Computed values

Task: estimate the HSE06 result for Ca replacing Y (Ca_Y) in CsYZnTe3 in #63 (1 of 6 replaced) (remark: doubtful: it includes the strain energy of another functional's geometry).
Answer: substitution energy E_sub 1.67 eV

Q: What does r2SCAN+rVV10+SOC give for Mg replacing Ag (Mg_Ag) (next to 12 Ag) in Ag3Cu2 in #166 (1 of 21 replaced) (remark: doubtful: it includes the strain energy of another functional's geometry)?
A: The substitution energy E_sub is -0.40 eV.

Task: estimate the r²SCAN result for Mn replacing Nb (Mn_Nb) in niobium digermanide (NbGe2) in #153 (1 of 9 replaced) (remark: doubtful).
Answer: substitution energy E_sub 1.65 eV

Task: estimate the vdW-DF3-opt1 result for Se replacing Te (Se_Te) (site 2 of 2) in RbScTe2 in #160 (1 of 14 replaced) (remark: doubtful: it includes the strain energy of another functional's geometry).
Answer: substitution energy E_sub -0.64 eV